{"formula": "TiIr7", "sg": "Fm-3m", "xc": "SevenNet-l3i5 (machine-learned potential)", "modulus of rigidity (Hill average) [GPa]": 127.9, "E_VRH [GPa]": 341.5, "stiffness matrix element C11 [GPa]": 446.2, "stiffness matrix element C12 [GPa]": 294.8, "stiffness matrix element C44 [GPa]": 181.8, "Voigt-Reuss-Hill Poisson ratio ν_VRH": 0.335}
{"formula": "Ag2GaTlO4", "sg": "P-3m1", "xc": "PET-MAD-S 1.6 (machine-learned potential)", "modulus of rigidity (Hill average) [GPa]": 25.50, "E_VRH [GPa]": 71.49, "stiffness matrix element C11 [GPa]": 154.1, "stiffness matrix element C12 [GPa]": 84.21, "stiffness matrix element C13 [GPa]": 84.19, "stiffness matrix element C33 [GPa]": 341.6}
{"formula": "Hg3Mg3Se5Te", "sg": "P3m1", "xc": "GGA-PBEsol", "modulus of rigidity (Hill average) [GPa]": 13.04, "E_VRH [GPa]": 35.78, "stiffness matrix element C11 [GPa]": 65.58, "stiffness matrix element C12 [GPa]": 40.95, "stiffness matrix element C13 [GPa]": 33.48, "stiffness matrix element C33 [GPa]": 72.07}
{"formula": "Hg3STeSe", "sg": "P21", "xc": "PET-MAD-S 1.6 (machine-learned potential)", "modulus of rigidity (Hill average) [GPa]": 13.29, "E_VRH [GPa]": 36.38, "largest normal-mode wavenumber at the simulation cell's Brillouin-zone center [cm^-1]": 254.4, "ΔE_mix vs. Cmc21 Hg3SSe2 and Cmc21 Hg3STe2 [meV/atom]": 2.718, "Voigt-Reuss-Hill Poisson ratio ν_VRH": 0.368, "longitudinal wave velocity of the polycrystalline aggregate [km/s]": 2.881}
{"formula": "MgTiZnGa", "sg": "Pmmm", "xc": "PET-OMat-S (machine-learned potential)", "modulus of rigidity (Hill average) [GPa]": 56.94, "E_VRH [GPa]": 139.2, "Voigt-Reuss-Hill Poisson ratio ν_VRH": 0.222, "longitudinal wave velocity of the polycrystalline aggregate [km/s]": 5.514, "polycrystalline transverse sound velocity [km/s]": 3.296, "Debye temperature (elastic) [K]": 427.3}
{"formula": "SrTlAlTeSe3", "sg": "Aem2", "xc": "GGA-PBEsol", "modulus of rigidity (Hill average) [GPa]": 14.09, "E_VRH [GPa]": 36.16, "Voigt-Reuss-Hill Poisson ratio ν_VRH": 0.283, "longitudinal wave velocity of the polycrystalline aggregate [km/s]": 2.940, "polycrystalline transverse sound velocity [km/s]": 1.617, "Debye temperature (elastic) [K]": 172.5}
{"formula": "GaIn4N5", "sg": "I-4m2", "xc": "GGA-PBEsol", "modulus of rigidity (Hill average) [GPa]": 59.36, "E_VRH [GPa]": 156.5, "stiffness matrix element C11 [GPa]": 242.5, "stiffness matrix element C12 [GPa]": 64.96, "stiffness matrix element C13 [GPa]": 121.8, "stiffness matrix element C33 [GPa]": 190.3}
{"formula": "La2Co2I", "sg": "P-6m2", "xc": "MACE-MPA-0 (machine-learned potential)", "modulus of rigidity (Hill average) [GPa]": 17.02, "E_VRH [GPa]": 45.56, "stiffness matrix element C11 [GPa]": 73.40, "stiffness matrix element C12 [GPa]": 48.54, "stiffness matrix element C13 [GPa]": 23.37, "stiffness matrix element C33 [GPa]": 86.83}